Simulation summary

monoclinic FeNbO4 [P2/c], +1% biaxial strain in the (001) plane by MACE-MPA-0 (machine-learned potential) → energy difference ΔE with respect to the unstrained lattice 1.953 meV atom⁻¹, avg. in-plane stress (+ = tension) 2.686 GPa
MnTiCl6 [R-3] by r2SCAN → V/N 22.6 Å^3/atom
monoclinic In6N3As2Sb [Cm, monoclinic] by PET-MAD-S 1.6 (machine-learned potential) → Debye characteristic temperature from elastic data 264.9 K
GdAg2In [Fm-3m], +6.75% shear strain between [110] and [001] by HSE06 → computed VBM–CBM gap 0.00 eV
Ti2WC2 [P4/mbm] by vdW-DF2 → V/N 11.6 Å^3/atom
tetragonal Mn-Fe-In compound MnFe2In3 [P4/mmm, tetragonal] by PBEsol (remark: not the ground state; doubtful) → MCA energy (positive for easy-axis anisotropy) -0.170 meV atom⁻¹, magnetocrystalline anisotropy energy density (positive for an easy axis) -1.701 MJ/m³
Sr2TiRuO6 [Fm-3m] by optB86b-vdW → near-Fermi-level density of states (DOS, window half-width ≈ 0.2 eV) 0.293 states/eV per atom, spin polarization near EF -50.20 %, largest local spin magnetic moment μ_spin 1.343 Bohr magnetons
tetragonal La2Dy2Ge2O [I4/mmm, tetragonal] by SevenNet-0 (machine-learned potential) → lowest optical phonon frequency at Γ (imaginary shown as negative) -45.30 1/cm